First-principles data

With r2SCAN, we obtain for BaAuSi (P6<sub>3</sub>/mmc) a specific surface energy of the easiest face in its most favourable termination of 0.56 J/m^2. Calculations on Ba<sub>2</sub>Rh<sub>5</sub>B<sub>4</sub> (Fmmm) with r2SCAN yield a specific surface energy of the easiest face in its most favourable termination of 0.56 J/m^2.